DFT-HSE06 gives Au2Hg2Sc2TeS5 (P1) a computed direct band gap of 2.554 eV.
DFT-HSE06 predicts that Y2C3N6 (C2/m) has a computed direct band gap of 3.779 eV.
DFT-r2SCAN gives intermetallic Mo2Ru (I4/mmm) (constrained to the Ta2Ru lattice) a density of states N(E) averaged over approximately E_F ± 0.2 eV of 1.223 states/eV per atom, a mean carrier speed at the Fermi energy of 4.042 10⁵ m/s, a direction-averaged Drude plasma frequency of 6.504 eV, an unscreened plasma energy in the basal plane of 6.820 eV, an ω_p ∥ c of 5.819 eV and a ρ_0λ averaged over transport directions of 5.636 10⁻¹⁶ Ω m².
SCAN predicts that magnesium orthogermanate (Fd-3m) has a ΔH_f of -2.6 eV per atom.
MACE-MPA-0 (machine-learned potential) predicts that CsRbCaClI3 (Imm2) (remark: doubtful: the cell and its end members may not have kept one structure) has a ΔH_mix relative to Cs2CaClI3 (Immm) and Rb2CaClI3 (Immm) of 1.032 meV per atom.
r2SCAN+SOC predicts that intermetallic PdAuZn (Cm) has a mean atomic volume of 15 Å³ per atom.
PET-OMat-S (machine-learned potential) predicts that Li2BeSi (F-43m) has a ΔH_f of -0.2 eV per atom.
r2SCAN+D3(BJ) gives the zirconium gold bromide ZrAuBr6 (P-1) a mean atomic volume of 30 Å³ per atom.